Computed values

compound & space group & method & ΔEf [eV per atom] & experimental value \\
\hline
orthorhombic HoGeSi & Cmcm, #63 & r2SCAN meta-GGA & -0.61 & - \\
eta2-CuAl & - & r2SCAN meta-GGA & -0.24 & formation enthalpy -9.5 kcal/mol (298 K) \\
orthorhombic LiNdBi & Pnma, #62 & r2SCAN+rVV10 & -0.86 & - \\
orthorhombic MgZnGe & Pnma, #62 & r2SCAN+rVV10 & -0.14 & - \\